{"formula": "carbon diffusion along the Σ5 (310)[001] symmetric tilt grain boundary in fcc silver", "xc": "DFT (PBEsol)", "remark": "the same calculation in r2SCAN missed its lab check", "E_seg relative to the most stable bulk Ag site (negative = bound) [eV]": -0.61}